DFT results

We ran r2SCAN+rVV10 on Ca3(CN2)Te2 (space group C2/m, no. 12) and found that its computed band-gap energy is 2.42 eV.

We ran r²SCAN on WTc2O6 (space group P42/mnm) and found that its computed band-gap energy is 0.00 eV.

When Ba2CdS3 (space group Cmc21, no. 36) is calculated with r2SCAN+rVV10, the computed band-gap energy is 2.17 eV.

We ran r2SCAN+U+rVV10 on CsNiMoCl6 (space group P-6m2, no. 187) and found that its computed band-gap energy is 3.35 eV.

We ran HSE on LuTaO4 (space group I41/amd) and found that its computed band-gap energy is 5.89 eV.

When CoV2O5F2 (space group C2/c, no. 15) is calculated with r2SCAN+U, the computed band-gap energy is 1.28 eV.

When NaGaIrO5 (space group C2/c, no. 15) is calculated with r2SCAN+rVV10, the computed band-gap energy is 0.61 eV.

When GdMg8Ag (space group C2/m, no. 12) is calculated with r²SCAN, the computed band-gap energy is 0.00 eV.

When LiTlF4 (space group I41/a, no. 88) is calculated with HSE, the computed band-gap energy is 4.56 eV.

When CsLiCd2Te3 (space group Pmm2, no. 25) is calculated with HSE, the computed band-gap energy is 1.54 eV.

When HgZn2F6 (space group Pmn21, no. 31) is calculated with r²SCAN, the computed band-gap energy is 1.75 eV.

When CaICl (space group P21/c, no. 14) is calculated with HSE, the computed band-gap energy is 5.40 eV.

When Na5BiO5 (space group C2/m) is calculated with HSE, the computed band-gap energy is 2.46 eV.

When RbLu2F7 (space group P4/mbm, no. 127) is calculated with GGA-PBE, the computed band-gap energy is 6.08 eV.

When PdICl (space group P21/c, no. 14) is calculated with HSE, the computed band-gap energy is 1.68 eV.

We ran r2SCANh on KTaO3 (space group Pm-3m, no. 221) and found that its computed band-gap energy is 3.43 eV. Measurements on it find a band gap of 3.5 eV (n-type).

We ran HSE on Cd2Mn3O8 (space group R-3m) and found that its computed band-gap energy is 3.10 eV.

We ran HSE on PbHfF6 (space group R-3m, no. 166) and found that its computed band-gap energy is 6.94 eV.

When RuPdAl2 (space group Fm-3m, no. 225) is calculated with r²SCAN, the computed band-gap energy is 0.00 eV.

When Y4GeTe4 (space group P-3m1, no. 164) is calculated with HSE, the computed band-gap energy is 0.27 eV.

When Cs3MgH5 (space group I4/mcm, no. 140) is calculated with HSE, the computed band-gap energy is 3.54 eV.

We ran r²SCAN on PaSiN3 (space group R-3c) and found that its computed band-gap energy is 1.34 eV.

We ran GGA-PBE on SrBeF4 (space group I41/a, no. 88) and found that its computed band-gap energy is 7.57 eV.

When HgAl2S4 (space group I-4, no. 82) (start: r²SCAN) is calculated with GW (G0W0@r2SCAN), the computed band-gap energy is 3.74 eV.

We ran HSE on Sr2SCl2 (space group P63mc, no. 186) and found that its computed band-gap energy is 4.92 eV.

We ran an optimally tuned hybrid with spin-orbit coupling on SrCaSi2N4 (space group P-1, no. 2) and found that its computed band-gap energy is 5.33 eV.

We ran GGA-PBE on YRh8 (space group I4/mmm, no. 139) and found that its computed band-gap energy is 0.00 eV.

When YBO3 (space group P212121, no. 19) is calculated with HSE, the computed band-gap energy is 6.98 eV.

We ran HSE on CuMgTeSe3 (space group P21, no. 4) and found that its computed band-gap energy is 0.00 eV.

We ran HSE06+D3 on ZnGa2Se4 (space group Fd-3m) and found that its computed band-gap energy is 1.46 eV. As measured, ZnGa2Se4 (phase not stated) has a band gap of 2.2 eV (298 K, approximate; structure uncertain).

When TlAgF6 (space group P4212, no. 90) is calculated with r²SCAN, the computed band-gap energy is 1.82 eV.

We ran r²SCAN on Mn4FeCo7Si4 (space group Amm2, no. 38) and found that its computed band-gap energy is 0.00 eV.